First-principles data

a-InGaZnO4, Ga atom (bonded to 4 O; 3.39 Å from the defect) at an O vacancy holding one H (charge -1; as H on metal; the missing O was bonded to 1 Ga and 2 Zn; nearest metals Ga at 1.7 Å, Zn at 1.9 Å, Zn at 2.1 Å, Ga at 3.2 Å and Ga at 3.6 Å)
functional: HSE06 on r²SCAN geometries
remark: such values missed their lab check; a learned potential made the glass; it may ionize in a larger cell; metals trap two of the electrons, and in HSE06 such forms are almost never as stable as charge +1
quadrupole coupling C_Q of ⁷¹Ga: 22.8 MHz